Calculations on Tm8Te (P-62m) with r²SCAN yield a bulk modulus B_0 of 50 GPa.

Calculations on ZrRuTe (F-43m) with r²SCAN yield a bulk modulus B_0 of 151 GPa.

Calculations on RbW2O6 (Cmmm) with r²SCAN yield a bulk modulus B_0 of 107 GPa.

With r²SCAN, we obtain for MgIr2Al (Fm-3m) a bulk modulus B_0 of 208 GPa.

With r²SCAN, we obtain for CsYRu4Ge2As2 (P4/mmm) a bulk modulus B_0 of 67 GPa.

Calculations on Ti5ON3 (R3m) with r²SCAN yield a bulk modulus B_0 of 239 GPa.

With r2SCAN+rVV10, we obtain for TlCu2PSe3 (P2_13) a bulk modulus B_0 of 26 GPa.

With r²SCAN, we obtain for MgAs (Pbca) a bulk modulus B_0 of 54 GPa.

With r2SCAN+rVV10, we obtain for TlCu2GeTe4 (I-42m) a bulk modulus B_0 of 45 GPa.

With r2SCAN+rVV10, we obtain for CsBaMgF5 (P4/nmm) a bulk modulus B_0 of 56 GPa.

With r²SCAN, we obtain for Hf2AlN MAX phase a bulk modulus B_0 of 166 GPa.

With r²SCAN, we obtain for BeZn2Si3As6 (I-42d) a bulk modulus B_0 of 79 GPa.